- Ca3AsN (Pnma): r²SCAN mass density 3.26 g cm⁻³, formation energy ΔEcp relative to the most competing phases -132 meV/atom, E_coh per atom 4.08 eV per atom
- GdPtCu₃Zn (P6̄m2): r²SCAN mass density 10.64 g cm⁻³, formation energy ΔEcp relative to the most competing phases 68 meV/atom, E_coh per atom 4.23 eV per atom, electronic density of states at the Fermi level N(EF) 0.39 per eV per atom
- NaFeCrO₄ (Pc): r²SCAN+U mass density 3.84 g cm⁻³
- FrRbHfF6 (Cm): PBEsol ΔEf -3.39 eV per atom
- NiPdAs (P6̄2m): r²SCAN+rVV10 mean atomic volume 13.6 Å³/atom
- SmNiZn (P-62m): PBE shear modulus of elasticity 30.9 GPa, elastic modulus 82 GPa
- HfNi₂B₂C (I4/mmm): r²SCAN net spin moment 0.00 μ_B/atom
- Mn₂Ta₂O₉ (C2/m): r²SCAN+U mean atomic volume 10.7 Å³/atom
- HfAsPS₂ (R3m): HSE06 theoretical bandgap 0.35 eV
- LiMgP (P4/nmm): LAK theoretical Eg^dir 2.60 eV
- CoWCl₅ (Cmme): r²SCAN+U+rVV10 mean atomic volume 26.0 Å³/atom
- Eu₂(BO₃)Br (P3̄m1): PBE mass density 5.79 g cm⁻³, formation energy ΔEcp relative to the most competing phases -10 meV/atom, E_coh per atom 5.62 eV per atom, electronic density of states at the Fermi level N(EF) 0.04 per eV per atom